Computed values

At the DFT-r2SCAN level, Na2CuPd2O6 (C2/m) shows a volume of 11.8 Å³/atom.
According to r²SCAN+rVV10, AgGaIBr3 (P1) has an energy above hull of 1 meV/atom, a cohesive energy of 2.71 eV/atom, a density of 4.57 g/cm³ and a formation energy with spin-orbit coupling of -0.690 eV/atom.
According to r²SCAN+rVV10, Rb3Ac3UTe8 (R-3m) has an energy above hull of 47 meV/atom, a cohesive energy of 4.24 eV/atom and a density of 5.44 g/cm³.
At the DFT-r2SCAN level, PdZr3S6 (R-3) shows an electrons per atom (filled shells, Pd 4d) of 9.1, a band centre from the Fermi level (filled shells, Pd 4d) of -2.41 eV, an electrons per atom (filled shells, Zr 4d) of 2.7, an electrons per atom (filled shells, S 3p) of 4.6 and a band centre from the Fermi level (filled shells, S 3p) of -3.88 eV.
At the r²SCAN+U level, Rb3U2O5F2 (Cmcm) shows an electron density of states mass of 3.1 m_e, an effective density of conduction states at 300 K of 1.4e+20 per cm³, a distance to the next conduction band of its spin of 0.05 eV, a distance to the conduction bottom of the other spin of 0.15 eV, a hole mass of 13 m_e and a hole density of states mass of 7.2 m_e.
At the r²SCAN+U level, SrTi3(BO3)4 (C2) shows a largest spin moment within a sphere of 0.67 μB.
At the DFT-r2SCAN level, Pd2CuAu (P4/mmm) shows an electrons per atom (filled shells, Pd 4d) of 9.4, a band centre from the Fermi level (filled shells, Pd 4d) of -2.26 eV, an electrons per atom (filled shells, Cu 3d) of 9.8, a band centre from the Fermi level (filled shells, Cu 3d) of -2.07 eV, an electrons per atom (filled shells, Au 5d) of 9.7 and a band centre from the Fermi level (filled shells, Au 5d) of -4.07 eV.
At the DFT-r2SCAN level, HfCuGa5 (P4/mmm) shows a calculated band gap of 0.00 eV.
At the DFT-r2SCAN level, CsIrF6 (P-1) shows a calculated least direct gap of 0.49 eV and a calculated band gap with spin-orbit coupling of 0.53 eV.
According to r²SCAN+rVV10, K2TeI6 (P2_1/c) has a hole mass (at 9° from the normal to the ab plane) of 0.86 m_e, a hole mass (along b) of 2.4 m_e and a hole mass (at 9° from a) of 2.8 m_e.
According to DFT-r2SCAN, Li3BiMg2O6 (C2/m) has an electron mass (at 9° from the normal to the bc plane) of 0.59 m_e, an electron mass (along b) of 0.60 m_e and an electron mass (at 9° from c) of 0.89 m_e.
At the DFT-r2SCAN level, Ca2AuAl3 (P6_3/mmc) shows a unscreened plasma energy of free electrons of 2.88 eV, a least unscreened plasma energy over polarisations of 2.69 eV, a lowest plasmon of 12.76 eV, a plasmonic quality −ε1/ε2 at 633 nm of 0.10, a sunlight absorbed by an opaque piece of 39 % and a daylight through a 10 nm film of 22 %.